DFT results

| Compound | System | Theory | Remark | Reaction energy from the separated reactants to the adsorbed products [eV] |
|---|---|---|---|---|
| non-crystalline HfO₂ with 6.7 surface OH groups per square nanometer | reaction HfCl4 → HfCl3* + Cl* at a full inhibitor layer of benzoic acid (bound by PhCOOH + OH* → C7H5O2* + H2O; 5.0 per nm²), less one molecule per cell,, simulation cell cross-section 1.19 nm² | r2SCAN+rVV10 | not checked against measurements; one patch of a glass that a learned potential made | -0.77 |